Calculated properties

DFT (r2SCAN) gives Pd8Ge2As (Immm) a Pd 4d partial density of states at the Fermi level per eV per Pd atom of 0.25, a Ge 4s partial density of states at the Fermi level per eV per Ge atom of 0.056, a Ge 4p partial density of states at the Fermi level per eV per Ge atom of 0.24, an As 4s partial density of states at the Fermi level per eV per As atom of 0.059 and an As 4p partial density of states at the Fermi level per eV per As atom of 0.54.
DFT (r2SCAN) gives rhombohedral KBa2Os3O12 (R-3m) a Ba 5d partial density of states at the Fermi level per eV per Ba atom of 0.034, an Os 5d partial density of states at the Fermi level per eV per Os atom of 0.34 and an O 2p partial density of states at the Fermi level per eV per O atom of 0.058.
DFT (r2SCAN) predicts that TaCr4Al (F-43m) has a Ta 5d partial density of states at the Fermi level per eV per Ta atom of 0.12, a Cr 3d partial density of states at the Fermi level per eV per Cr atom of 0.52 and an Al 3p partial density of states at the Fermi level per eV per Al atom of 0.047.
DFT (r2SCAN) predicts that orthorhombic SrMgAl (Pnma) has a Sr 4d partial density of states at the Fermi level per eV per Sr atom of 0.73 and an Al 3p partial density of states at the Fermi level per eV per Al atom of 1.30.
DFT (r2SCAN) gives rhombohedral Y4MgRu2Ag (R-3m) an Y 4d partial density of states at the Fermi level per eV per Y atom of 0.71, a Ru 4d partial density of states at the Fermi level per eV per Ru atom of 0.42 and an Ag 4d partial density of states at the Fermi level per eV per Ag atom of 0.093.
DFT (r2SCAN) predicts that Ti2PdPtCu2Ga2 (P-4m2) has a Ti 3d partial density of states at the Fermi level per eV per Ti atom of 0.94, a Pd 4d partial density of states at the Fermi level per eV per Pd atom of 0.14, a Pt 5d partial density of states at the Fermi level per eV per Pt atom of 0.22, a Cu 3d partial density of states at the Fermi level per eV per Cu atom of 0.15, a Ga 4s partial density of states at the Fermi level per eV per Ga atom of 0.012 and a Ga 4p partial density of states at the Fermi level per eV per Ga atom of 0.21.
DFT (r2SCAN) gives orthorhombic ScRuIrIn (Pmmm) a Sc 3d partial density of states at the Fermi level per eV per Sc atom of 0.23, a Ru 4d partial density of states at the Fermi level per eV per Ru atom of 0.61, an Ir 5d partial density of states at the Fermi level per eV per Ir atom of 0.47, an In 5s partial density of states at the Fermi level per eV per In atom of 0.018 and an In 5p partial density of states at the Fermi level per eV per In atom of 0.18.
DFT (r2SCAN) predicts that Nb6Ni16Si7 G phase has a Nb 4d partial density of states at the Fermi level per eV per Nb atom of 0.98, a Ni 3d partial density of states at the Fermi level per eV per Ni atom of 0.62 and a Si 3p partial density of states at the Fermi level per eV per Si atom of 0.19.
DFT (r2SCAN) predicts that tetragonal Cu3Ga4Se8 (P-4) has a Cu 3d partial density of states at the Fermi level per eV per Cu atom of 0.83, a Ga 4s partial density of states at the Fermi level per eV per Ga atom of 0.006, a Ga 4p partial density of states at the Fermi level per eV per Ga atom of 0.033 and a Se 4p partial density of states at the Fermi level per eV per Se atom of 0.51.
DFT (r2SCAN) predicts that tetragonal Nb4FeGe (P4/mcc) has a Nb 4d partial density of states at the Fermi level per eV per Nb atom of 0.85, a Fe 3d partial density of states at the Fermi level per eV per Fe atom of 0.81, a Ge 4s partial density of states at the Fermi level per eV per Ge atom of 0.017 and a Ge 4p partial density of states at the Fermi level per eV per Ge atom of 0.10.
DFT (r2SCAN) predicts that tetragonal YPt2Zn4 (P42/mnm) has an Y 4d partial density of states at the Fermi level per eV per Y atom of 0.71, a Pt 5d partial density of states at the Fermi level per eV per Pt atom of 0.16 and a Zn 3d partial density of states at the Fermi level per eV per Zn atom of 0.008.
DFT (r2SCAN) predicts that trigonal ScZr2Ru3 (P-3m1) has a Sc 3d partial density of states at the Fermi level per eV per Sc atom of 0.15, a Zr 4d partial density of states at the Fermi level per eV per Zr atom of 0.21 and a Ru 4d partial density of states at the Fermi level per eV per Ru atom of 0.19.
DFT (r2SCAN) predicts that orthorhombic ZrFeZn2 (Cmcm) has a Zr 4d partial density of states at the Fermi level per eV per Zr atom of 1.19, a Fe 3d partial density of states at the Fermi level per eV per Fe atom of 0.76 and a Zn 3d partial density of states at the Fermi level per eV per Zn atom of 0.017.
DFT (r2SCAN) predicts that triclinic Ag2Zn2Ga5 (P-1) has an Ag 4d partial density of states at the Fermi level per eV per Ag atom of 0.059, a Zn 3d partial density of states at the Fermi level per eV per Zn atom of 0.008, a Ga 4s partial density of states at the Fermi level per eV per Ga atom of 0.076 and a Ga 4p partial density of states at the Fermi level per eV per Ga atom of 0.29.
DFT (r2SCAN) predicts that SrPd3O6 (Cmmm) has a Sr 4d partial density of states at the Fermi level per eV per Sr atom of 0.006, a Pd 4d partial density of states at the Fermi level per eV per Pd atom of 0.11 and an O 2p partial density of states at the Fermi level per eV per O atom of 0.058.
DFT (r2SCAN) gives MgPt2B (P6222) a Pt 5d partial density of states at the Fermi level per eV per Pt atom of 0.28 and a B 2p partial density of states at the Fermi level per eV per B atom of 0.45.
r2SCAN+rVV10 gives orthorhombic Y3AuTe2 (Fddd) an Y 4d partial density of states at the Fermi level per eV per Y atom of 1.07, an Au 5d partial density of states at the Fermi level per eV per Au atom of 0.069, a Te 5s partial density of states at the Fermi level per eV per Te atom of 0.007 and a Te 5p partial density of states at the Fermi level per eV per Te atom of 0.088.
DFT (r2SCAN) predicts that orthorhombic IrPd (Pmmn) has an Ir 5d partial density of states at the Fermi level per eV per Ir atom of 1.26 and a Pd 4d partial density of states at the Fermi level per eV per Pd atom of 0.85.
r2SCAN+rVV10 predicts that tetragonal CaIn2Bi (I-4m2) has a Ca 3d partial density of states at the Fermi level per eV per Ca atom of 0.34, an In 5s partial density of states at the Fermi level per eV per In atom of 0.098, an In 5p partial density of states at the Fermi level per eV per In atom of 0.22, a Bi 6s partial density of states at the Fermi level per eV per Bi atom of 0.019 and a Bi 6p partial density of states at the Fermi level per eV per Bi atom of 0.47.
DFT (r2SCAN) gives tetragonal LaPd2Al2 (P4/nmm) a La 5d partial density of states at the Fermi level per eV per La atom of 1.06, a La 4f partial density of states at the Fermi level per eV per La atom of 0.090, a Pd 4d partial density of states at the Fermi level per eV per Pd atom of 0.23 and an Al 3p partial density of states at the Fermi level per eV per Al atom of 0.78.
DFT (r2SCAN) predicts that hexagonal TcRu3 (P63/mmc) has a Tc 4d partial density of states at the Fermi level per eV per Tc atom of 0.60 and a Ru 4d partial density of states at the Fermi level per eV per Ru atom of 0.69.
DFT (r2SCAN) gives rhombohedral HfMoC2 (R3m) a Hf 5d partial density of states at the Fermi level per eV per Hf atom of 0.042, a Mo 4d partial density of states at the Fermi level per eV per Mo atom of 0.038 and a C 2p partial density of states at the Fermi level per eV per C atom of 0.007.
DFT (r2SCAN) predicts that cubic Ta6FeIn (Pm-3) has a Ta 5d partial density of states at the Fermi level per eV per Ta atom of 0.91, a Fe 3d partial density of states at the Fermi level per eV per Fe atom of 0.42, an In 5s partial density of states at the Fermi level per eV per In atom of 0.032 and an In 5p partial density of states at the Fermi level per eV per In atom of 0.23.
r2SCAN+rVV10 predicts that La8PTe4S3 (R-3m) has a La 5d partial density of states at the Fermi level per eV per La atom of 0.51, a La 4f partial density of states at the Fermi level per eV per La atom of 0.098, a P 3p partial density of states at the Fermi level per eV per P atom of 0.044, a Te 5s partial density of states at the Fermi level per eV per Te atom of 0.002, a Te 5p partial density of states at the Fermi level per eV per Te atom of 0.051 and a S 3p partial density of states at the Fermi level per eV per S atom of 0.030.
DFT (r2SCAN) predicts that LaTiSn3 (P63/mmc) has a La 5d partial density of states at the Fermi level per eV per La atom of 0.21, a La 4f partial density of states at the Fermi level per eV per La atom of 0.090, a Ti 3d partial density of states at the Fermi level per eV per Ti atom of 0.65, a Sn 5s partial density of states at the Fermi level per eV per Sn atom of 0.020 and a Sn 5p partial density of states at the Fermi level per eV per Sn atom of 0.12.
r2SCAN+rVV10 gives rhombohedral Y2PTe (R3m) an Y 4d partial density of states at the Fermi level per eV per Y atom of 0.84, a P 3p partial density of states at the Fermi level per eV per P atom of 0.061, a Te 5s partial density of states at the Fermi level per eV per Te atom of 0.004 and a Te 5p partial density of states at the Fermi level per eV per Te atom of 0.054.
DFT (r2SCAN) gives orthorhombic ordered MgGa1.5Al1.5 (Pmmm) a Ga 4s partial density of states at the Fermi level per eV per Ga atom of 0.11, a Ga 4p partial density of states at the Fermi level per eV per Ga atom of 0.30 and an Al 3p partial density of states at the Fermi level per eV per Al atom of 0.26.
DFT (r2SCAN) predicts that hcp Gd (P63/mmc) has a Gd 5d partial density of states at the Fermi level per eV per Gd atom of 0.47 and a Gd 4f partial density of states at the Fermi level per eV per Gd atom of 0.013.
DFT (r2SCAN) gives hexagonal Zr2RuGa3 (P63/mmc) a Zr 4d partial density of states at the Fermi level per eV per Zr atom of 0.97, a Ru 4d partial density of states at the Fermi level per eV per Ru atom of 0.75, a Ga 4s partial density of states at the Fermi level per eV per Ga atom of 0.015 and a Ga 4p partial density of states at the Fermi level per eV per Ga atom of 0.097.
r2SCAN+rVV10 gives La8P3Te3S (R-3m) a La 5d partial density of states at the Fermi level per eV per La atom of 0.67, a La 4f partial density of states at the Fermi level per eV per La atom of 0.082, a P 3p partial density of states at the Fermi level per eV per P atom of 0.056, a Te 5s partial density of states at the Fermi level per eV per Te atom of 0.002, a Te 5p partial density of states at the Fermi level per eV per Te atom of 0.067 and a S 3p partial density of states at the Fermi level per eV per S atom of 0.057.
DFT (r2SCAN) gives CoRh2Se2 (Ibam) a Co 3d partial density of states at the Fermi level per eV per Co atom of 0.56, a Rh 4d partial density of states at the Fermi level per eV per Rh atom of 0.57 and a Se 4p partial density of states at the Fermi level per eV per Se atom of 0.18.
DFT (r2SCAN) predicts that tetragonal La2Ir3GaGe4 (P-4m2) has a La 5d partial density of states at the Fermi level per eV per La atom of 0.69, a La 4f partial density of states at the Fermi level per eV per La atom of 0.11, an Ir 5d partial density of states at the Fermi level per eV per Ir atom of 0.57, a Ga 4s partial density of states at the Fermi level per eV per Ga atom of 0.086, a Ga 4p partial density of states at the Fermi level per eV per Ga atom of 0.29 and a Ge 4s partial density of states at the Fermi level per eV per Ge atom of 0.044.